Computed values

| Compound | Theory | Result |
|---|---|---|
| the gas-phase protolysis TiHBr3 + H2 → TiH2Br2 + HBr | ωB97X-D3(BJ) | Ti–H internuclear separation for the new bond in the first-listed product 1.67 angstrom; MBO of the newly formed Ti–H bond in product 1 0.97; Hirshfeld charge of Ti in the first product 0.41 e; length of the newly formed H–Br bond in the second product 1.42 angstrom; Mayer bond index for the H-Br bond formed in the second product 0.99 |
| homogeneous gas reaction in which TiH3Br and BH3 swap ligands to yield TiH4 and BH2Br | ωB97X-D3(BJ) | Ti–H internuclear separation for the new bond in the first-listed product 1.69 angstrom; MBO of the newly formed Ti–H bond in product 1 0.97; Hirshfeld charge of Ti in the first product 0.57 e; length of the newly formed B–Br bond in the second product 1.89 angstrom; Mayer bond index for the B-Br bond formed in the second product 1.34; Hirshfeld partial charge q(B) in the second product 0.15 e |
| the gas-phase ligand exchange TiH2Cl2 + AlH3 → TiH3Cl + AlH2Cl | ωB97X-D3(BJ) | Ti–H internuclear separation for the new bond in the first-listed product 1.68 angstrom; MBO of the newly formed Ti–H bond in product 1 0.97; Hirshfeld charge of Ti in the first product 0.52 e; length of the newly formed Al–Cl bond in the second product 2.10 angstrom; Mayer bond index for the Al-Cl bond formed in the second product 1.18; Hirshfeld partial charge q(Al) in the second product 0.52 e |
| the gas-phase ligand exchange TiHCl3 + BH3 → TiH2Cl2 + BH2Cl | ωB97X-D3(BJ) | Ti–H internuclear separation for the new bond in the first-listed product 1.67 angstrom; MBO of the newly formed Ti–H bond in product 1 0.97; Hirshfeld charge of Ti in the first product 0.48 e |